First-principles data

Formula & Symmetry & Case & Functional & Average DOS within approximately ±0.4 eV of the Fermi level [states/eV per atom] \\
\hline
orthorhombic CaAu5Ge2 & Immm, orthorhombic & - & r²SCAN-L & 0.326 \\
hexagonal Ta4ZnGaC2 & P-6m2, hexagonal & Cd-on-Ga substitution (Cd(Ga)), site fraction 1/4 & r²SCAN & 0.337 \\